{"compound": "α-cristobalite SiO2(101) with 4.9 single silanols per nm²", "system": "Al atom (in C4H10AlO3; bonded to 2 C, and to 2 O of the surface) of the adsorbed product of the step O-AlEt2* + O3 → O-AlEt(CH2CH2-OOOH)* (earlier: AlEt3 monomer binds at O-H and loses Et as C2H6), coverage 0.61 per nm²", "method": "HSE06 ΔSCF on r2SCAN+rVV10 geometries", "remark": "its lab check passed, but had no case like this; its calibration, in a metal, may not carry over; the product may have lower forms", "binding energy Eb of the aluminum 2p3/2 level with respect to the vacuum level of the surface without adsorbates (calibrated to one measured line) [eV]": 79.01}
{"compound": "bare α-Al2O3(0001)", "system": "surface Al atom (bonded to H and 3 O; 0.5 Å above the adsorbate-free surface's top heavy atom) beside the adsorbed product of the step SiH3* → SiH2* + H* (earlier: SiH3(NiPr2) dissociates at its bond to NiPr2), coverage 0.73 per nm²", "method": "HSE06 ΔSCF on r2SCAN+rVV10 geometries", "remark": "its lab check passed, but had no case like this; its calibration, in a metal, may not carry over; the product may have lower forms", "binding energy Eb of the aluminum 2p3/2 level with respect to the vacuum level of the surface without adsorbates (calibrated to one measured line) [eV]": 77.33}
{"compound": "pristine Al(111)", "system": "surface Al atom (bonded to 6 Al, and to O of the adsorbate; 0.3 Å above the adsorbate-free surface's top heavy atom) beside the adsorbed product of the step Cu(acac)2 → Cu(acac)* + acac*, coverage 0.91 per nm²", "method": "RPBE ΔSCF on r2SCAN+rVV10 geometries", "remark": "its lab check passed, but had no case like this; the product may have lower forms", "Al 2p3/2 core-level binding energy relative to EF (calibrated against one experimental peak) [eV]": 73.25, "binding energy offset of the aluminum 2p3/2 photoemission peak from the substrate's own peak [eV]": 0.61}
{"compound": "AlN(0001) with a 3:4 ratio of adsorbed F to top-layer Al", "system": "surface Al atom (bonded to 3 N and F; 1.8 Å below the adsorbate-free surface's top heavy atom; Al-N 1.87 to 1.93 Å, Al-F 1.91 Å) beside intact adsorbed Hf(NMe2)4, coverage 1.00 per nm²", "method": "HSE06 ΔSCF on r2SCAN+rVV10 geometries", "remark": "its lab check passed, but had no case like this; the slab has an unscreened polarization field; partly dissociated, with a bond stretched by over 18%; the slab's own field lowers the top's lines by roughly 0.55 eV against the substrate's; its calibration, in a metal, may not carry over; a bond of the surface opens", "binding energy Eb of the aluminum 2p3/2 level with respect to the vacuum level of the surface without adsorbates (calibrated to one measured line) [eV]": 80.88}
{"compound": "clean (10-10) surface of GaN", "system": "Al atom (bonded to 2 C, and to N of the surface) of intact adsorbed AlMe3, coverage 1.01 per nm²", "method": "HSE06 ΔSCF on r2SCAN+rVV10 geometries", "remark": "its lab check passed, but had no case like this; partly dissociated, with a bond stretched by over 18%; its calibration, in a metal, may not carry over; at best metastable, as a reacted form is lower", "binding energy Eb of the aluminum 2p3/2 level with respect to the vacuum level of the surface without adsorbates (calibrated to one measured line) [eV]": 78.49}
{"compound": "clean (10-10) surface of β-Si3N4", "system": "Al atom (in CH3Al; bonded to C, and to 3 N of the surface) of reacted AlMe3 (split into CH3Al (on N) and 2 × CH3 (on Si)), coverage 0.76 per nm²", "method": "HSE06 ΔSCF on r2SCAN+rVV10 geometries", "remark": "its lab check passed, but had no case like this; its calibration, in a metal, may not carry over; other products may be lower", "binding energy Eb of the aluminum 2p3/2 level with respect to the vacuum level of the surface without adsorbates (calibrated to one measured line) [eV]": 79.57}
{"compound": "Si(100)-(2×1) with every dimer capped by one NH2 and one H, the NH2 groups aligned on one side of the row", "system": "Al atom (bonded to 3 C, and to N of the surface) of intact adsorbed AlEt3, coverage 0.85 per nm²", "method": "HSE06 ΔSCF on r2SCAN+rVV10 geometries", "remark": "its lab check passed, but had no case like this; its calibration, in a metal, may not carry over", "binding energy Eb of the aluminum 2p3/2 level with respect to the vacuum level of the surface without adsorbates (calibrated to one measured line) [eV]": 75.98}